tantalum interstitial in hydrogenated silicon nitride glass (SiN:H), 20 at.% hydrogen (EF − E_VBM = Eg/2) was studied in DD-PBE0 on r2SCAN geometries (remark: not checked against measurements; the glass is a bond-switching model), where its most stable charge state equals 1 e.
Within HSE06 on r2SCAN geometries, arsenic on the indium sublattice at the In-core 90° Shockley partial dislocation in InP [F-43m, #216] (Burgers vector 1/6⟨112⟩, line along ⟨110⟩, glide plane (111), core structure: glide set, with the double-period reconstruction, one defect per 16.7 Å of line) (remark: not checked against measurements) is found to have a lowest-formation-energy charge state in the dislocation core, EF − EV = 64% of Eg of 2 e, a most stable charge state in the bulk with the Fermi level 64% of the way up the gap of 1 e, a +2/+1 charge-state transition energy in the bulk crystal, away from the dislocation, referenced to the bulk valence band edge of 0.63 eV and a +1/0 charge-state transition energy in the bulk crystal, away from the dislocation, referenced to the bulk valence band edge of 0.91 eV.
Ni interstitial in a-HfSiO₄ (EF − E_VBM = Eg/2) was studied in DFT-r2SCAN (remark: not checked against measurements; a learned potential made the glass), where its most stable charge state equals 1 e.
Ar_i at the 90° Shockley partial in Si [Fd-3m, #227] (Burgers vector 1/6⟨112⟩, line along ⟨110⟩, glide plane (111), core structure: glide set, with the single-period reconstruction, one defect per 15.4 Å of line) was studied in HSE06 on r2SCAN geometries (remark: not checked against measurements), where its equilibrium charge state q at the dislocation core for EF = E_VBM + Eg/2 equals 0.00 e, its most stable charge state in the bulk with the Fermi level at mid-gap equals 0.00 e, its +2/+1 charge-state transition energy in the bulk crystal, away from the dislocation, referenced to the bulk valence band edge equals 0.14 eV and its +1/0 charge-state transition energy in the bulk crystal, away from the dislocation, referenced to the bulk valence band edge equals 0.29 eV.